DFT results

- Sc4PAsBi2 [P2/m]: PET-OMat-S (machine-learned potential) compression modulus 71 GPa